Simulation summary

Hf<sub>2</sub>ZrSnN (hafnium zirconium tin nitride) in No. 63
functional: r2SCAN
volume: 17.8 Å³/atom